DFT results

compound & space group & method & remark & total magnetic moment per atom [Bohr magnetons per atom] \\
\hline
arsenic trioxide & R3m & r2SCAN+D4 & - & 0.00 \\
silver tetraiodozincate & I$\bar{4}$ & DFT (PBE) & - & 0.00 \\
MnCoIrSi & P4/nmm & DFT (r2SCAN) & - & 1.25 \\
Ba$_{5}$Mn$_{2}$O$_{7}$ & P$\bar{1}$ & r2SCAN+U & - & 0.00 \\
Y$_{2}$RuPd$_{3}$Si$_{4}$ & P$\bar{4}$m2 & DFT (r2SCAN) & - & 0.00 \\
TiNb2O3 & P4/mmm & DFT (r2SCAN) & - & 0.00 \\
Rb$_{2}$Eu(CO$_{3}$)$_{2}$ & R$\bar{3}$m & DFT (r2SCAN) & the magnetic order is undecided & 0.64 \\
Na$_{4}$SiSe$_{4}$ & P$\bar{4}$2$_{1}$c & r2SCAN+rVV10 & - & 0.00 \\